Task: estimate the PET-OMAD-S (machine-learned potential) result for ScBi (P2₁3, #198).
Answer: longitudinal speed of sound in a polycrystal 3.652 km/s, transverse speed of sound in a polycrystal 2.039 km/s and elastic Debye temperature 232.5 K

Task: estimate the DFT (PBEsol) result for CoNi7B4 (Cmm2).
Answer: longitudinal speed of sound in a polycrystal 7.201 km/s, transverse speed of sound in a polycrystal 3.709 km/s and elastic Debye temperature 606.6 K

Task: estimate the DFT (PBEsol) result for LuFeNS (P4/mmm, #123) (remark: not the ground state).
Answer: longitudinal speed of sound in a polycrystal 5.303 km/s, transverse speed of sound in a polycrystal 3.035 km/s and elastic Debye temperature 417.4 K

Q: What does hybrid DFT (HSE06) give for NbMnIrAl (F-43m)?
A: The longitudinal speed of sound in a polycrystal is 6.384 km/s, the transverse speed of sound in a polycrystal is 3.696 km/s and the elastic Debye temperature is 506.8 K.

Q: What does PET-OMat-S (machine-learned potential) give for TiCoCuAl (F4̄3m, #216)?
A: The longitudinal speed of sound in a polycrystal is 5.969 km/s, the transverse speed of sound in a polycrystal is 2.883 km/s and the elastic Debye temperature is 410.7 K.

Q: What does BLYP give for YSe (F-43m)?
A: The longitudinal speed of sound in a polycrystal is 3.784 km/s, the transverse speed of sound in a polycrystal is 1.504 km/s and the elastic Debye temperature is 156.3 K.

Q: What does DFT (PBEsol) give for MgHg3Te4 (P-43m)?
A: The longitudinal speed of sound in a polycrystal is 2.887 km/s, the transverse speed of sound in a polycrystal is 1.369 km/s and the elastic Debye temperature is 141.3 K.

Task: estimate the DFT (PBEsol) result for ZnSb₂SeSCl₂ (Cm, #8).
Answer: longitudinal speed of sound in a polycrystal 3.159 km/s, transverse speed of sound in a polycrystal 1.870 km/s and elastic Debye temperature 209.9 K

Q: What does DFT (PBEsol) give for WCu₇ (Fm3̄m, #225) (lattice fixed to that of WRh₇)?
A: The longitudinal speed of sound in a polycrystal is 3.805 km/s, the transverse speed of sound in a polycrystal is 2.017 km/s and the elastic Debye temperature is 280.5 K.

Q: What does DFT (PBEsol) give for BaCaMnO₄ (I4mm, #107)?
A: The longitudinal speed of sound in a polycrystal is 5.872 km/s, the transverse speed of sound in a polycrystal is 3.345 km/s and the elastic Debye temperature is 472.3 K.

Q: What does hybrid DFT (HSE06) give for TaRuFeTl (F4̄3m, #216)?
A: The longitudinal speed of sound in a polycrystal is 5.064 km/s, the transverse speed of sound in a polycrystal is 2.780 km/s and the elastic Debye temperature is 371.4 K.

Task: estimate the PET-OMat-S (machine-learned potential) result for TaCo4Cu (F-43m).
Answer: longitudinal speed of sound in a polycrystal 5.163 km/s, transverse speed of sound in a polycrystal 2.661 km/s and elastic Debye temperature 387.6 K

Q: What does PET-OMat-S (machine-learned potential) give for antifluorite Mg2Ge (Fm-3m) (on the lattice of Mg2Si)?
A: The longitudinal speed of sound in a polycrystal is 5.985 km/s, the transverse speed of sound in a polycrystal is 3.596 km/s and the elastic Debye temperature is 425.9 K.
Experimentally, unstrained Mg2Ge (Fm-3m) has a Debye temperature of 492 K (single crystal, from elastic constants).

Q: What does PET-OMat-S (machine-learned potential) give for CdO (Fm-3m)?
A: The longitudinal speed of sound in a polycrystal is 4.793 km/s, the transverse speed of sound in a polycrystal is 2.330 km/s and the elastic Debye temperature is 325.8 K.
When CdO (Fm-3m) is measured, the Debye temperature is 255 K (NaCl structure, diffraction, divalent-ion scattering factors, X-ray Debye-Waller factors).

Task: estimate the DFT (PBEsol) result for CsIBr6 (C2/m).
Answer: longitudinal speed of sound in a polycrystal 1.938 km/s, transverse speed of sound in a polycrystal 1.081 km/s and elastic Debye temperature 105.9 K

Q: What does SevenNet-l3i5 (machine-learned potential) give for PtCd7 (Fm-3m)?
A: The longitudinal speed of sound in a polycrystal is 2.908 km/s, the transverse speed of sound in a polycrystal is 0.799 km/s and the elastic Debye temperature is 99.38 K.